regular-density glassy SiO<sub>2</sub> (structure created by bond switching), one He atom, at one cell's lowest site, centred 2.93 Å from the nearest atom of the undisturbed glass, closest contact He to O 2.94 Å, at rest by r2SCAN+rVV10 (remark: the glass is a bond-switching model) => harmonic wavenumber of the guest with the glass held still (highest mode) 130 cm-1, harmonic wavenumber of the guest with the glass held still (2nd highest mode) 60 cm-1
gas-phase reaction SnMe3(NiPr2) → SnMe3(NHiPr) + propene by ωB97M(2)//PBE0-D3(BJ) (remark: not checked against measurements) => reaction enthalpy at 298 K 64.3 kJ/mol
few-layer WSe<sub>2</sub> (5 layers, AbA BcB AbA CaC AbA stacking order), sites lettered from the bottom, anions in capitals by optB86b-vdW (remark: not checked against measurements) => valence band maximum relative to the vacuum above -5.039 eV, conduction band minimum relative to the vacuum above -3.966 eV
diamond cubic Si, substitutional chromium atom, in its lowest form at each charge by HSE06 => transition level above valence band (0/-1) 0.89 eV, pressure coefficient of the transition level's height above the valence band (0/-1) -4 meV/GPa, pressure coefficient of the transition level's depth below the conduction band (0/-1) -14 meV/GPa
gaseous GeMeCl3 by PBE0-D3(BJ) => Ge-C distance (centre to ligand) 1.919 Å, Ge-Cl distance (centre to ligand) 2.133 Å, intrinsic atomic orbital charge on the central Ge 1.06 e, Bader charge on the central Ge 1.87 e
Ni adatom on Ni/Si-terminated δ-Ni2Si(001), ideal cut, lowest-energy termination by r2SCAN + transition-state theory with r2SCAN vibrations (remark: this method missed its lab check on pure metals' adatoms; this ideal face wouldn't be stable in equilibrium) => log10 of the defect's own diffusion coefficient in cm²/s at 300 °C (across [010]) -12.0
metal-insulator-metal stack (amorphous HfO<sub>2</sub>, TiN(001) electrodes, O excess of 5.2 atoms/nm²), interstitial B (2.4 Å into the amorphous HfO2 from the electrode's outer plane; nearest its centre are B at 0.0 Å, O at 1.4 Å and O at 1.4 Å) in a stack by PBEsol on r2SCAN geometries (remark: atoms' shifts narrowly missed their lab check; one small model of the interface; the stack has a lower, rebuilt form; includes a wider rearrangement of the stack) => initial-state O 1s binding-energy shift caused by the defect (one atom 1.4 Å from the defect's centre, the 3rd highest in value of 3 sorts there) 0.47 eV, initial-state O 1s binding-energy shift caused by the defect (one atom 1.4 Å from the defect's centre, the 2nd highest in value of 3 sorts there) 0.75 eV, initial-state O 1s binding-energy shift caused by the defect (one atom 1.4 Å from the defect's centre, the highest in value of 3 sorts there) 0.82 eV, initial-state O 1s binding-energy shift caused by the defect (one atom 2.7 Å from the defect's centre) 0.38 eV, initial-state N 1s binding-energy shift caused by the defect (one atom 2.8 Å from the defect's centre) 0.11 eV, initial-state Hf 4f binding-energy shift caused by the defect (one atom 2.9 Å from the defect's centre) 0.35 eV
the aqueous cleavage of the Si-N bond of Si(NHSiH3)(NH2)2-NHSiH3 (a cluster model of silicon nitride) by OH⁻, 3 further explicit waters, etchant at 1 mol/L, associative path by LC-ωPBE-D3(BJ)/SMD//B3LYP-D4 (remark: this method missed its lab check; ωB97M-V's Si-N barriers are far below those from measured etch rates) => Gibbs energy barrier at 25 °C (largest rise from the reactants or any minimum reached first) 62.9 kJ/mol, log10 of the Eyring rate per bond in s⁻¹ (25 °C, 1 mol/L of etchant) 1.8
the gas-phase ligand exchange NiCp2 + AlCl3 → NiCpCl + AlCpCl2 by PBE0-D3(BJ)//ωB97X-D3(BJ) (remark: not checked against measurements) => transition-state enthalpy at 298 K (relative to the separated reactants, triplet path, step 1 of 2) -34.3 kJ/mol
bare Ru(0001), reaction Ru(dmbd)(CO)3 → Ru(dmbd)(CO)2* + CO* (Ru(dmbd)(CO)3 = tricarbonyl(2,3-dimethylbutadiene)ruthenium) at a full inhibitor layer of butanal (bound by butanal → C4H7O* + ½ H2; 3.8 per nm²), less one molecule per cell,, 1.57 nm² cell, gas at 10 Pa by transition-state theory on r2SCAN+rVV10 (remark: not checked against measurements; a higher saddle may lie on the way; an unconfirmed saddle; the inhibitors move aside, over an unknown barrier; the rate leaves out the wait in a deeper state, so may be far too fast; with estimated vibrations) => log10 of the reverse rate constant in s⁻¹ (250 °C) 11.6, log10 of the reaction probability per collision (250 °C) 0.0
AlH<sub>2</sub>(CH<sub>3</sub>)* → AlH<sub>2</sub>* + CH<sub>3</sub>* on the Al-terminated γ-TiAl (110) surface by r2SCAN+rVV10//rev-vdW-DF2 (remark: this method puts whole depositions too far uphill; the slab's lower magnetic state isn't used) => reaction energy (each species adsorbed separately) 0.63 eV
the gas-phase ion-pair formation e⁻ + PtF2 → PtF⁺ + F⁻ + e⁻ by CCSD(T)//ωB97X-D3(BJ) (remark: not checked against measurements; a ground state's spin is unsure) => thermochemical threshold energy at 0 K 11.15 eV